Computed values

tetragonal Y2IrZn in P4/mmm was studied in HSE06 hybrid DFT, where its V/N equals 21.6 Å³ per atom.
Within EAM (force field), Fe5Ni2 in C2/m is found to have a V/N of 11.6 Å³ per atom.
Within PET-MAD-S 1.6 (machine-learned potential), triclinic Mg2Ag3PdAl4 in P1 (+0.8% axial strain in the [100] direction) is found to have a V/N of 17.1 Å³ per atom.
trigonal V2MoO6 in P-31m was studied in MACE-MPA-0 (machine-learned potential), where its V/N equals 10.9 Å³ per atom.
CCl2F3I in Cmce (-2.4% uniaxial strain along [001]) was studied in rVV10, where its V/N equals 20.6 Å³ per atom.
trigonal ordered Zr0.2Ti0.8S2 in P-3m1 was studied in rVV10, where its V/N equals 20.3 Å³ per atom.
orthorhombic In5B2P5As2 in Imm2 was studied in DFT (PBEsol), where its V/N equals 21.5 Å³ per atom.
Within MACE-MPA-0 (machine-learned potential), orthorhombic Co2Ni3Si10 in Immm (+1.2% biaxial strain parallel to (001)) is found to have a V/N of 13.4 Å³ per atom.